Simulation summary

Compound	Symmetry	System	Theory	Density of states within about 0.4 eV of the Fermi level [states/eV per atom]
Ti3C2Al	P63/mmc	-	DFT-PBE	0.327
InAgPBr	P2/m	P = 6 GPa	DFT-r2SCAN	0.223